aqueous [Hf(C2H4NO2)2(OH)2(H2O)], pentagonal bipyramidal, singlet, ligand bound by 2 amine N and 2 carboxyl O; ligand, in any protonation state: glycinate
functional: B3LYP-D4/C-PCM with no outer waters
bond length from Hf to water: 2.319 Å